Computed values

Q: What does r2SCAN+rVV10 give for Ac2S6TlU in R3?
A: The U–S nearest-neighbor distance is 2.62 Å, the Ac–S nearest-neighbor distance is 2.94 Å and the Tl–S nearest-neighbor distance is 3.00 Å.

Q: What does r2SCAN+rVV10 give for AgLaSeTe in P2_1/c?
A: The Ag–Se nearest-neighbor distance is 2.63 Å, the Ag–Te nearest-neighbor distance is 2.74 Å and the La–Se nearest-neighbor distance is 3.05 Å.

Task: estimate the r2SCAN+U result for SrFe(PO4)2 in P-1.
Answer: P–O nearest-neighbor distance 1.51 Å, Fe–O nearest-neighbor distance 1.89 Å and Sr–O nearest-neighbor distance 2.55 Å

Task: estimate the DFT-r2SCAN result for AlGa2Y2 in P4/mbm.
Answer: nearest-neighbour Ga–Ga distance 2.55 Å, Ga–Al nearest-neighbor distance 2.75 Å and Y–Ga nearest-neighbor distance 2.96 Å

Q: What does DFT-r2SCAN give for AsHfTi in I4/mmm?
A: The nearest-neighbour Ti–Ti distance is 2.65 Å, the Ti–As nearest-neighbor distance is 2.68 Å and the Hf–As nearest-neighbor distance is 2.75 Å.

Task: estimate the DFT-r2SCAN result for AuO3Sb in C2/m.
Answer: Sb–O nearest-neighbor distance 1.96 Å and Au–O nearest-neighbor distance 2.05 Å

Task: estimate the r2SCAN+rVV10 result for RbCuPuTe3 in Cmcm.
Answer: Cu–Te nearest-neighbor distance 2.60 Å, Pu–Te nearest-neighbor distance 3.02 Å and Rb–Te nearest-neighbor distance 3.61 Å

Q: What does DFT-r2SCAN give for Fe2RhSi in F-43m?
A: The nearest-neighbour Fe–Fe distance is 2.50 Å, the Fe–Rh nearest-neighbor distance is 2.50 Å and the Fe–Si nearest-neighbor distance is 2.50 Å.

Q: What does DFT-r2SCAN give for KMo2O6F in C2/c?
A: The Mo–O nearest-neighbor distance is 1.69 Å, the Mo–F nearest-neighbor distance is 2.21 Å and the K–O nearest-neighbor distance is 2.82 Å.

Task: estimate the DFT-r2SCAN result for CaPdPtIn5 in Imm2.
Answer: Pd–In nearest-neighbor distance 2.64 Å, Pt–In nearest-neighbor distance 2.67 Å and Ca–Pt nearest-neighbor distance 3.30 Å

Q: What does DFT-r2SCAN give for MnPd4Sb in C2/m?
A: The Mn–Pd nearest-neighbor distance is 2.75 Å, the nearest-neighbour Pd–Pd distance is 2.77 Å and the Pd–Sb nearest-neighbor distance is 2.79 Å.

Task: estimate the r2SCAN+rVV10 result for Br3HgU in R-3.
Answer: U–Br nearest-neighbor distance 2.93 Å and Hg–U nearest-neighbor distance 3.24 Å